{"formula": "low-density non-crystalline InGaZnO4 (mass density 5.53 g/cm³)", "case": "Zn atom (bonded to 4 O; 2.47 Å from the defect) at an O vacancy holding one H (charge -1; as H on metal; the missing O was bonded to 1 Ga and 2 Zn; nearest metals Zn at 1.8 Å, Zn at 2.5 Å, Ga at 2.7 Å, Zn at 3.4 Å and Ga at 3.8 Å)", "xc": "LAK on r2SCAN geometries", "remark": "such values missed their lab check; a learned potential made the glass; metals trap two of the electrons, and in HSE06 such forms are almost never as stable as charge +1", "⁶⁷Zn C_Q [MHz]": -34.9}